{"compound": "Sr₂Cu₂MgO₂Se₂", "space_group": "I4/mmm", "method": "GAM", "hole effective mass mh* harmonically averaged over directions [m0]": 0.587}
{"compound": "Ag₉Au", "space_group": "Pmmm", "method": "r²SCAN", "remark": "doubtful: the k-mesh, or the interpolation on it, may be too coarse", "unit cell dimension a [Å]": 2.934, "b lattice parameter [Å]": 4.017, "c lattice constant [Å]": 14.70}
{"compound": "ZrTi₄Ir", "space_group": "C2/m", "system": "+0.75% (001) biaxial strain", "method": "LDA", "DOS near EF (about ±0.2 eV) [states/eV per atom]": 1.188}
{"compound": "Ga₄As₃Bi", "space_group": "P-43m", "system": "shear strain of +1.5% between the [001] and [110] directions", "method": "GGA-PBEsol", "⟨dNN⟩ [Å]": 2.513}